gaseous FeCpMe(CO)2⁻ (doublet, anion of: dicarbonyl(cyclopentadienyl)(methyl)iron) was studied in ωB97X-D3(BJ), where its center-to-ligand d_min(Fe–C) equals 1.749 angstrom, its center-to-ligand d_max(Fe–C) equals 2.350 angstrom, its smallest angle between two Fe–C bonds at the same Fe atom equals 88 degrees, its maximum C-Fe-C angle equals 96 degrees, its ∠(C–Fe–Cp)_min equals 121 degrees and its largest C–Fe–Cp(centroid) angle equals 127 degrees.